{"formula": "trigonal Pd₂AuSbSn", "sg": "P3m1, trigonal", "xc": "MACE-MPA-0 (machine-learned potential)", "shear modulus (Hill average) [GPa]": 7.96, "Young's modulus (Hill average) [GPa]": 23.24, "elastic constant C11 [GPa]": 121.6, "elastic constant C12 [GPa]": 91.70, "elastic constant C13 [GPa]": 77.84, "elastic constant C33 [GPa]": 139.1}
{"formula": "orthorhombic InScY₂N₄", "sg": "Pmmm, orthorhombic", "xc": "PET-MAD-S 1.6 (machine-learned potential)", "shear modulus (Hill average) [GPa]": 117.2, "Young's modulus (Hill average) [GPa]": 286.2, "Poisson's ratio (Hill average)": 0.221, "longitudinal speed of sound in a polycrystal [km/s]": 7.334, "transverse speed of sound in a polycrystal [km/s]": 4.388, "elastic Debye temperature [K]": 608.3}
{"formula": "In3AlSbAs3", "sg": "Amm2", "xc": "PBEsol", "shear modulus (Hill average) [GPa]": 26.23, "Young's modulus (Hill average) [GPa]": 67.88, "Poisson's ratio (Hill average)": 0.294, "Vickers hardness (empirical estimate) [GPa]": 3.961, "longitudinal speed of sound in a polycrystal [km/s]": 4.138, "transverse speed of sound in a polycrystal [km/s]": 2.236}
{"formula": "hexagonal ZnCsAs", "sg": "P6₃/mmc, hexagonal", "xc": "GAM", "shear modulus (Hill average) [GPa]": 16.17, "Young's modulus (Hill average) [GPa]": 39.18, "elastic constant C11 [GPa]": 57.25, "elastic constant C12 [GPa]": 13.75, "elastic constant C13 [GPa]": 6.25, "elastic constant C33 [GPa]": 41.24}
{"formula": "orthorhombic Ag₂B", "sg": "Pnnm, orthorhombic", "xc": "PET-OMat-S (machine-learned potential)", "shear modulus (Hill average) [GPa]": 15.96, "Young's modulus (Hill average) [GPa]": 45.45, "Poisson's ratio (Hill average)": 0.424, "longitudinal speed of sound in a polycrystal [km/s]": 3.886, "transverse speed of sound in a polycrystal [km/s]": 1.414, "elastic Debye temperature [K]": 190.9}
{"formula": "monoclinic VNbIn₂O₈", "sg": "P2, monoclinic", "xc": "PET-OMAD-S (machine-learned potential)", "shear modulus (Hill average) [GPa]": 53.33, "Young's modulus (Hill average) [GPa]": 144.5, "highest zone-centre vibration of the computed cell [cm⁻¹]": 790.8, "Poisson's ratio (Hill average)": 0.354, "longitudinal speed of sound in a polycrystal [km/s]": 6.269, "transverse speed of sound in a polycrystal [km/s]": 2.977}
{"formula": "orthorhombic TlKSe₃", "sg": "Cmc2₁, orthorhombic", "xc": "PET-OMAD-S (machine-learned potential)", "shear modulus (Hill average) [GPa]": 9.91, "Young's modulus (Hill average) [GPa]": 25.73, "Poisson's ratio (Hill average)": 0.299, "longitudinal speed of sound in a polycrystal [km/s]": 2.461, "transverse speed of sound in a polycrystal [km/s]": 1.319, "elastic Debye temperature [K]": 144.4}
{"formula": "monoclinic Pt₂RhSi", "sg": "C2/m, monoclinic", "xc": "MACE-MPA-0 (machine-learned potential)", "shear modulus (Hill average) [GPa]": 74.04, "Young's modulus (Hill average) [GPa]": 199.2, "Poisson's ratio (Hill average)": 0.345, "longitudinal speed of sound in a polycrystal [km/s]": 4.585, "transverse speed of sound in a polycrystal [km/s]": 2.228, "elastic Debye temperature [K]": 305.6}
{"formula": "MgTlSb", "sg": "P4/nmm", "xc": "PBEsol", "shear modulus (Hill average) [GPa]": 12.24, "Young's modulus (Hill average) [GPa]": 32.77, "elastic constant C11 [GPa]": 61.64, "elastic constant C12 [GPa]": 28.61, "elastic constant C13 [GPa]": 19.75}
{"formula": "tetragonal Rh₂RuCuZr₈", "sg": "I4/mmm, tetragonal", "xc": "PET-OMAD-S (machine-learned potential)", "shear modulus (Hill average) [GPa]": 50.44, "Young's modulus (Hill average) [GPa]": 133.6, "highest zone-centre vibration of the computed cell [cm⁻¹]": 225.6, "energy of mixing from Zr4RuRh and Zr4CuRh in the P4/mmm structure [meV/atom]": -0.275, "Poisson's ratio (Hill average)": 0.324, "longitudinal speed of sound in a polycrystal [km/s]": 4.868}
{"formula": "tetragonal Zr₂Ti₂GeSi", "sg": "P4mm, tetragonal", "xc": "MACE-MPA-0 (machine-learned potential)", "shear modulus (Hill average) [GPa]": 52.74, "Young's modulus (Hill average) [GPa]": 137.6, "elastic constant C11 [GPa]": 144.9, "elastic constant C12 [GPa]": 109.4, "elastic constant C13 [GPa]": 71.97, "elastic constant C33 [GPa]": 278.1}
{"formula": "In5AlSb6", "sg": "Pmm2", "xc": "PET-OMAD-S (machine-learned potential)", "shear modulus (Hill average) [GPa]": 21.23, "Young's modulus (Hill average) [GPa]": 54.57, "Poisson's ratio (Hill average)": 0.285, "Vickers hardness (empirical estimate) [GPa]": 3.206, "longitudinal speed of sound in a polycrystal [km/s]": 3.590, "transverse speed of sound in a polycrystal [km/s]": 1.968}
{"formula": "tetragonal MgKSb", "sg": "P4/nmm, tetragonal", "xc": "PET-OMAD-S (machine-learned potential)", "shear modulus (Hill average) [GPa]": 14.50, "Young's modulus (Hill average) [GPa]": 35.96, "elastic constant C11 [GPa]": 50.95, "elastic constant C12 [GPa]": 9.32, "elastic constant C13 [GPa]": 13.26, "elastic constant C33 [GPa]": 35.37}
{"formula": "rhombohedral Ga₃InZn₂O₈", "sg": "R3̄m, rhombohedral", "xc": "PET-OMAD-S (machine-learned potential)", "shear modulus (Hill average) [GPa]": 69.23, "Young's modulus (Hill average) [GPa]": 182.7, "elastic constant C11 [GPa]": 272.9, "elastic constant C12 [GPa]": 116.4, "elastic constant C13 [GPa]": 106.8, "elastic constant C33 [GPa]": 315.4}
{"formula": "orthorhombic AlGaNP", "sg": "Pmc2₁, orthorhombic", "xc": "PET-OMAD-S (machine-learned potential)", "shear modulus (Hill average) [GPa]": 63.42, "Young's modulus (Hill average) [GPa]": 160.9, "Poisson's ratio (Hill average)": 0.269, "Vickers hardness (empirical estimate) [GPa]": 9.576, "longitudinal speed of sound in a polycrystal [km/s]": 7.158, "transverse speed of sound in a polycrystal [km/s]": 4.025}
{"formula": "tetragonal Mg₃MnSe₄", "sg": "P4̄2m, tetragonal", "xc": "PBEsol", "shear modulus (Hill average) [GPa]": 14.36, "Young's modulus (Hill average) [GPa]": 39.27, "elastic constant C11 [GPa]": 60.70, "elastic constant C12 [GPa]": 43.98, "elastic constant C13 [GPa]": 43.88, "elastic constant C33 [GPa]": 59.98}